First-principles data

1. rhombohedral ZnInGaO4 [R3m], indium-site tungsten, ordered model, q = +3, n_def = 1×10²⁰ cm⁻³, T = 300 K, BTE-RTA without phonon-carrier scattering: HSE06 (partly with r²SCAN force constants) + T-matrix and Boltzmann transport (remark: the same calculation in r2SCAN missed its lab check on dopants that give free carriers; the defect's scattering is probably a little low; the change in the bonds probably reaches beyond the atoms calculated; the real, disordered material conducts heat much less well) phonon frequency (below which 50% of the heat is carried) 1.2 THz, phonon mean free path (below which 50% of the heat is carried) 260 nm
2. self-trapped holes (a peroxide at charge +2) in amorphous In-Ga-Zn oxide (In:Ga:Zn = 3:1:2), on atoms within a few Å of an O site at the top of the valence band, originally bonded to Ga at 1.86 Å, Zn at 1.98 Å, Zn at 2.16 Å, In at 2.21 Å, Fermi level at the conduction band minimum, against the perfect film: r²SCAN (remark: a learned potential made the glass; not checked against measurements, and a related check on crystals missed; a single hole may be bound too weakly; one site in one model) formation energy (charge +1) 1.06 eV
3. non-crystalline In-Zn oxide of metal composition In:Zn = 1:2, O atom (neighbours In at 2.15 Å (which has 4 O), In at 2.17 Å (5 O), In at 2.23 Å (4 O); 4.99 Å from the defect) with the most spin in its sphere at an O vacancy (charge +1; the missing O was bonded to 2 In and 2 Zn; nearest metals Zn at 2.1 Å, Zn at 2.2 Å, In at 2.3 Å, In at 2.6 Å and Zn at 3.3 Å): LAK on r²SCAN geometries (remark: not checked against measurements; a learned potential made the glass; it may ionize in a larger cell; this form is never the stable one in HSE06) isotropic ¹⁷O hyperfine coupling -123 MHz, principal ¹⁷O hyperfine value (smallest in size) -99.0 MHz, principal ¹⁷O hyperfine value (middle in size) -99.0 MHz, principal ¹⁷O hyperfine value (largest in size) -171 MHz
4. Ga2Cl6 adsorbed on bare Cu(111), coverage 1.14 per nm², reacted: split into Ga2Cl3 (on Cu) and 3 × Cl (on Cu), 4 Ga-Cl bonds opened: vdW-DF2 (remark: the same calculation in r2SCAN+rVV10 missed its lab check; other products may be lower) reactive adsorption energy from the gas (negative if exothermic) -1.90 eV
5. reaction Rh(acac)(cod)* → Rh(acac)* + cod* on Rh(111) precovered with 3.8 NH per nm², 1.57 nm² cell, acac: acetylacetonate, cod: 1,5-cyclooctadiene: RPBE//rev-vdW-DF2 (remark: DFT didn't follow the whole path) energy of the transition state relative to the gas-phase reactant 3.57 eV
6. MFM capacitor of tetragonal (P4mm) PbTiO3 (001) with its Ru-terminated RuAl(001) top and bottom electrodes shorted, monodomain ferroelectric of 17 cation planes with TiO2 terminations, CsCl-type RuAl epitaxially strained to it, atomically sharp interfaces: r²SCAN+rVV10 (remark: this method missed its lab check; the electrode is strained by up to 8.0%; carriers spilled into the film in r2SCAN+rVV10, so barriers and fields reflect a pinned band edge, not the interface; includes any change in the interface's bonding) change in the electron barrier on polarization switching (pointing away from the electrode minus toward it) 0.95 eV, change in the electron barrier on polarization switching (pointing away from the electrode minus toward it, scaled to a thick film) 1.14 eV, effective screening length 0.055 Å
7. dissociation of adsorbed SiH2F into adsorbed SiH2 and an adsorbed F atom on Si-terminated MnP-type RhSi(011) (axes b < a < c): optB88-vdW//rev-vdW-DF2 (remark: not checked against measurements) reaction energy (each species adsorbed separately) -0.27 eV
8. atomic bromine adsorbed on molybdenum (110) with nitrogen preadsorbed at 8.0 atoms/nm², surface cell area 1.12 nm²: rev-vdW-DF2 shortest bond from adsorbate Br to surface Mo 2.63 Å
9. gaseous SbH(NHMe)2⁻, doublet, anion of: hydridobis(methylamido)antimony: ωB97X-D3(BJ) (remark: the ion is at best metastable) zero-point energy 3.045 eV
10. otherwise H-passivated Si(001)-(2×1) surface, band of the bend of H bonded to two Si (the lower in wavenumber of 2 such; one mode per cell) at the reacting site after the step Cl* + H* → HCl(g) (with both atoms from the first of two neighbouring top atoms that aren't dimerised (SiH-Cl and SiH-H); each site atom also has an outer H), cell area 2.4 nm²: PBEsol (remark: not checked against measurements; the product may have lower forms) infrared intensity (per cell, field normal to the surface) 0.0 km/mol
11. Sr and Zr co-doped wurtzite AlN (8.33% and 8.33% of cation sites, respectively), 0 GPa, Al40Sr4Zr4N48 quasirandom supercell, single configuration: r²SCAN+rVV10 mean Born effective charge of N (perpendicular to c) -2.67 e, mean Born effective charge of N (along c) -2.83 e
12. hydroxylated m-HfO2(-111) slab with 2.3 singly coordinated and 2.3 bridge-bonded OH groups per nm² of surface, surface Hf atom (bonded to 6 O, and to N of the adsorbate; 1.8 Å below the adsorbate-free surface's top heavy atom; one of 2 alike) beside the adsorbed product of the step O-Hf(C5H5)(NMe2)2* + O3 → O-Hf(C5H5)(NMe2)(NMeCH2-OOOH)* (earlier: HfCp(NMe2)3 binds at O-H and loses NMe2 as HNMe2), surface coverage 0.76 nm⁻²: HSE06 ΔSCF on r²SCAN+rVV10 geometries (remark: its lab check passed, but had no case like this; the product may have lower forms; less sure for a transition metal in a compound) core-level Hf 4f7/2 binding-energy shift (relative to the substrate's own line) 0.03 eV
13. a-Si3N4 with 4.3 NH2/nm² and 4.3 NH/nm², triethylaluminium adsorbed, 1.16 nm² supercell: ωB97M-V//r²SCAN+rVV10 (remark: not checked against measurements; one patch of a glass that a learned potential made; the slab has a lower form) molecular adsorption energy (negative if bound) -1.88 eV
14. Ru(0001) with one hcp-bound O atom per four top-layer Ru atoms (2×2 periodicity), surface Ru atom (bonded to O and 9 Ru, and to Si of the adsorbate; 1.2 Å below the adsorbate-free surface's top heavy atom; one of 2 alike) beside reacted Si2Cl6 (split into Cl4Si2 (on O and Ru) and 2 × Cl (on Ru)), surface coverage 0.99 nm⁻²: r²SCAN+rVV10 (remark: other products may be lower) bond length Ru-O 2.30 Å, shortest bond length Ru-Ru 2.58 Å, longest bond length Ru-Ru 2.71 Å, bond length Ru-Si (to the adsorbate) 2.67 Å
15. gas-phase reaction Ti(CF3)(OMe)3 → Ti(OMe)3 + CF3: a collision-limit estimate on r²SCAN-D4//PBE0-D3(BJ) (remark: not checked against measurements) log10 of an upper bound on the high-pressure rate constant in s⁻¹ (200 °C) -7.4, log10 of an upper bound on the high-pressure rate constant in s⁻¹ (300 °C) -2.5, log10 of an upper bound on the high-pressure rate constant in s⁻¹ (400 °C) 1.0
16. hydroxylated (101) surface of α-cristobalite SiO2, 4.9 OH nm⁻², all single silanols, reaction O-Ru(C5H5)* + H2O → O-Ru(OH)* + CpH (co-reactant's ligand exchange; following O-H* + RuCp2 → O-Ru(C5H5)* + CpH; the grafted Ru is bonded to one O and one OH of the surface), 1.63 nm² surface cell: r²SCAN+rVV10 (remark: this method missed its lab check on barriers; a lower path may exist; a spin crossing wasn't calculated) activation barrier (from the adsorbed state) 1.33 eV, transition-state energy (relative to the separated reactants) 0.35 eV, reverse barrier (from an intermediate) 0.48 eV, overall barrier (largest rise from any state to a later one, desorption included) 3.30 eV
17. antipolar o-Hf0.5Zr0.5O2 (Pbca) with 6.25% Sc cation substitution compensated by 1.56% vacancies on the O sublattice, in-plane lattice fixed to the polar phase's (111) plane at -1% biaxial strain, most stable orientation of this phase, one Hf15Zr15Sc2O63 special quasirandom structure: PBEsol (remark: not checked against measurements) shortest edge of the pseudocubic cell 4.990 Å, middle edge of the pseudocubic cell 5.060 Å, longest edge of the pseudocubic cell 5.204 Å
18. monoclinic ScRe2O6 [P2_1/c], r2SCAN-optimized geometry with lattice parameters b < c < a: r²SCAN + Boltzmann transport with a constant mean free path (remark: not checked against measurements) transverse orbital magnetoresistance Δρ/ρ (averaged over three axes, with field times mean free path at 100 T nm) 1.4 %, transverse orbital magnetoresistance Δρ/ρ (averaged over three axes, with field times mean free path at 1000 T nm) 51 %, longitudinal orbital magnetoresistance Δρ/ρ (averaged over three axes, with field times mean free path at 100 T nm) 0.81 %, longitudinal orbital magnetoresistance Δρ/ρ (averaged over three axes, with field times mean free path at 1000 T nm) 21 %
19. isolated neutral Y–Te diatomic system, lowest state found, classical two-body scattering using the repulsive portion of V(R), COM collision energy: scalar-relativistic MP2 (remark: not checked against measurements; less sure, as one determinant describes the pair poorly) momentum-transfer cross section (at 100 eV) 5.68 Å², momentum-transfer cross section (at 300 eV) 3.48 Å², momentum-transfer cross section (at 1000 eV) 1.89 Å², momentum-transfer cross section (at 3000 eV) 1.00 Å²
20. amorphous oxide with a metal composition of In:Ga:Zn = 1:3:6, O atom (bonded to 1 In, 1 Ga and 1 Zn at 1.85 to 2.12 Å), quenched, defect-free, sample ID 3: HSE06 on r²SCAN geometries (remark: such values missed their lab check; a learned potential made the glass) quadrupole coupling C_Q of ¹⁷O 5.91 MHz
21. reaction of [Fe(H2O)6]³⁺ with C7H5N2⁻ in water to give [Fe(C7H6N2)(OH)(H2O)4]²⁺ and H2O, ligand, in any protonation state: benzimidazole: ωB97M-V/SMD//B3LYP-D4 with 12 explicit outer waters (remark: this method missed its lab check; the method's mean absolute error on like measurements is 1.8 log units) log10 of the binding constant at 25 °C 14.2, standard Gibbs energy of reaction at 25 °C -81.3 kJ/mol
22. germanium–hydrogen bond cleavage by HF in aqueous media for germanium modeled as a GeH(GeH3)2–H cluster, direct mechanism with no adduct intermediate, 2 additional explicit waters, etchant concentration 1 mol/L: ωB97M-V/SMD//B3LYP-D4 (remark: this method missed its lab check) Gibbs energy of the reactant complex relative to the separated reactants (25 °C) 25.9 kJ/mol, Gibbs energy of the transition state relative to the separated reactants (Ge-F forms, Ge-H breaks and H transfer, 25 °C) 153.7 kJ/mol, Gibbs energy of the product complex relative to the separated reactants (25 °C) 15.6 kJ/mol
23. bulk AgCl [Fm-3m], etch reaction AgCl(s) + Hacac(g) → Ag(acac)(g) + HCl(g): HSE06-D3(BJ)//r²SCAN+rVV10 (remark: only r2SCAN+rVV10 has a lab check's verdict) overall reaction energy per atom removed 3.20 eV
24. layered hexagonal (held flat) AlN with La on 16.7% of the cation sites, clamped to the wurtzite phase's (0001) plane at -2% biaxial strain, one quasi-random Al40La8N48 cell: r²SCAN+rVV10 mean Bader charge of Al 2.48 e, mean Bader charge of La 1.82 e, mean Bader charge of N -2.37 e